PET-OMAD-S (machine-learned potential) run on Cu3Ag3Sn2 [P4mm] finished: ΔH_f = 0.07 eV per atom
LDA run on ZnPbSeTe [R3m] finished: ΔH_f = -0.30 eV per atom